DFT results

## InGaZnO4 in P2/m, vacancy of Zn next to a vacancy of Zn, Ga and Zn ordered in rows, charge -1, spin 1/2, about C1 symmetry, nucleus: In with 6 O at 2.08 to 2.27 Å, 4.67 Å from the atom with the most spin
r2SCAN on HSE06 geometries results
remark: the isotropic part lacks core polarization
isotropic ¹¹⁵In hyperfine coupling a: -0.40 MHz
axial ¹¹⁵In hyperfine coupling b (A∥ = a + 2b): 0.78 MHz

## the reaction Al(N(CH3)2)(CH3)2* → Al(CH3)2* + N(CH3)2* on Mo(321)
rev-vdW-DF2 results
remark: this method puts whole depositions too far uphill
reaction energy (each species adsorbed separately): -0.64 eV

## bare Cu(111), O atom (bonded to Ru, and to 3 Cu of the surface; one of 3 alike) of intact adsorbed RuO4, coverage 1.14 per nm²
r2SCAN ΔSCF on r2SCAN+rVV10 geometries results
remark: not checked against measurements
core-level O 1s binding-energy shift (relative to O bonded to Ru in gaseous RuO4, after adding the adsorbate-free surface's work function): -4.82 eV
initial-state part of the O 1s shift (relative to O bonded to Ru in gaseous RuO4, after adding the adsorbate-free surface's work function): -1.68 eV
final-state (screening) part of the O 1s shift (relative to O bonded to Ru in gaseous RuO4, after adding the adsorbate-free surface's work function): -3.14 eV

## gaseous ZrI3, name: zirconium triiodide
PBE0-D3(BJ)//ωB97X-D3(BJ) results
remark: not checked against measurements; probably a little low, as the bonds to iodine come out too short
vertical electron affinity: 1.50 eV

## Si(001)-(2×1)-H surface with the in-plane lattice strained −1.5% from its unstrained value, reaction H* + H* → H2(g) (recombinative desorption; both atoms leave one Si atom) with both atoms from the first of two neighbouring top atoms that aren't dimerised (SiH-H and SiH-H), in-plane supercell area 2.29 nm²
transition-state theory on ωB97M-V//r2SCAN+rVV10 with a CCSD(T) cluster correction results
remark: r2SCAN+rVV10 missed its lab check on barriers; a higher saddle may lie on the way
log10 of the rate constant of crossing the barrier in s⁻¹ (400 °C): -1.6
log10 of the rate constant of crossing the barrier in s⁻¹ (600 °C): 2.2
log10 of the rate constant of crossing the barrier in s⁻¹ (800 °C): 4.6
log10 of the rate constant of crossing the barrier in s⁻¹ (1000 °C): 6.3

## gaseous GeClBr3, name: tribromochlorogermane
ωB97M-V//ωB97X-D3(BJ) results
remark: not checked against measurements
adiabatic ionization energy: 10.39 eV
vertical electron affinity: 1.13 eV
adiabatic electron affinity: 2.23 eV
anion vertical detachment energy: 3.48 eV

## non-crystalline Al2O3 with 7.2 surface OH groups per square nanometer, reaction O-H* + HfCl4 → O-HfCl3* + HCl at a full inhibitor layer of bis(dimethylamino)dimethylsilane (bound by SiMe2(NMe2)2 + H* → SiC4H12N* + C2H7N; 1.8 per nm²), less one molecule per cell,, in-plane cell area 1.11 nm²
HSE06-D3(BJ)//r2SCAN+rVV10 results
remark: not checked against measurements; one patch of a glass that a learned potential made; the slab has a lower form
transition-state energy (relative to the separated reactants): -1.86 eV
activation barrier (from the adsorbed state): 0.99 eV
shift of the transition-state energy by the inhibitor (inhibited less uninhibited surface, each at its best site): 0.02 eV
reaction energy (from the separated reactants to the adsorbed products): -1.96 eV
reaction energy (from the separated reactants to the separated products): -1.73 eV

## gas-phase reaction MoCl5 + Si(OH)(NH2)3 → Mo(OSi(NH2)3)Cl4 + HCl, second reactant: a molecular model of a silanol on nitride; surface modeled: silicon nitride
PBE0-D3(BJ)//ωB97X-D3(BJ) results
remark: not checked against measurements
activation enthalpy at 298 K (from separated reactants, doublet path): -20.2 kJ/mol